First-principles data

| formula | space group | system | functional | mean outward NN displacement Δr around the defect [angstrom] | maximum atomic displacement in the host lattice [angstrom] |
|---|---|---|---|---|---|
| Mg4 O5 Zn1 | R-3m | neutral Zn on the Mg site (ZnMg) (site 2 of 2), 40 atoms/cell | r2SCAN meta-GGA | 0.028 | 0.028 |
| B4 Ge1 Li1 | Pmmm | neutral B vacancy defect (VB) (site 2 of 2), 24 atoms/cell | DFT (PBE) | 0.242 | 0.264 |
| MnS (manganese monosulfide) | Cmc21 | neutral S vacancy defect (VS), 32 atoms/cell | DFT (PBE) | -0.405 | 0.445 |
| Al1 Ga1 In2 Sb4 | Pmm2 | neutral Sb vacancy defect (VSb) (next to 2 Al and 2 In), 32 atoms/cell | DFT (PBE) | -0.085 | 0.706 |
| B1 tantalum monocarbide | - | neutral Ta vacancy defect (VTa), 32 atoms/cell | DFT (PBE) | 0.018 | 0.067 |
| C1 Hf2 N1 | R-3m | neutral C on the N site (CN), 28 atoms/cell | DFT (PBEsol) | -0.010 | 0.013 |
| TaPbS2 | P63/mmc | neutral Pb-on-S antisite, 32-atom cell | DFT (PBEsol) | 0.064 | 1.209 |
| Pd1 S1 Se1 | P21/c | neutral Pd vacancy defect (VPd) (site 2 of 2), 24 atoms/cell | rev-vdW-DF2 | 0.053 | 0.289 |
| Ge3 Se3 Sn1 Te1 | Pm | neutral Sn on the Ge site (SnGe) (site 2 of 3), 32 atoms/cell | rVV10 | 0.060 | 0.123 |
| InGa2Al3N6 | Cm | neutral N vacancy (site 2 of 6), 36-atom cell | DFT (PBE) | 0.006 | 0.136 |
| YAlO3 (yttrium orthoaluminate) | Imma | neutral O vacancy defect (VO) (5-fold site), 40 atoms/cell | DFT (PBEsol) | -0.006 | 0.043 |
| Li1 Rh2 Si2 | P4/mbm | neutral Rh vacancy defect (VRh), 30 atoms/cell | r2SCAN meta-GGA | -0.019 | 0.087 |
| pyrophanite (MnTiO3) | R-3 | neutral Ti-on-Mn antisite, 40-atom cell | DFT (PBEsol) | -0.078 | 0.094 |
| Ag3Sb | Pmmn | neutral Ag vacancy (site 1 of 2), 32-atom cell | DFT (PBE) | -0.025 | 0.079 |
| Hf1 O8 Ti3 | C222 | neutral Ti vacancy defect (VTi) (site 1 of 2), 36 atoms/cell | DFT (PBEsol) | 0.225 | 0.581 |
| Br1 I1 Li2 | P3m1 | neutral Li vacancy defect (VLi) (next to 3 Br and 1 I), 36 atoms/cell | DFT (PBEsol) | 0.069 | 0.151 |
| β-H2NiO2 | - | neutral O vacancy defect (VO), 45 atoms/cell | r²SCAN+rVV10 | -1.056 | 1.056 |
| Al2 As1 P1 | P3m1 | neutral As vacancy defect (VAs) (site 2 of 3), 48 atoms/cell | r2SCAN meta-GGA | -0.197 | 0.404 |
| Ag1 Au1 P2 Sr2 | P-6m2 | neutral P on the Au site (PAu), 24 atoms/cell | DFT (PBE) | 0.121 | 0.156 |
| Al1 O4 Sc1 Zn1 | R3m | neutral O vacancy defect (VO) (next to 3 Sc and 1 Zn), (0001) biaxial strain ε = -3% (indexed on the ordered crystal's axes), 28 atoms per cell | DFT (PBEsol) | -0.084 | 0.396 |
| 2H-silicon carbide | P63mc | neutral C vacancy defect (VC), 36 atoms/cell | DFT (PBEsol) | -0.025 | 0.036 |
| Ge7Si3 | R3m | neutral Ge vacancy (site 5 of 7), 40-atom cell | DFT (PBE) | -0.243 | 0.433 |
| Hf4 N3 | I4/mmm | neutral N vacancy defect (VN) (site 1 of 2), 35 atoms/cell | r2SCAN meta-GGA | 0.040 | 0.077 |
| Ge1 Si3 | Pm | neutral Si vacancy defect (VSi) (site 9 of 9), 24 atoms/cell | r2SCAN meta-GGA | -0.053 | 0.318 |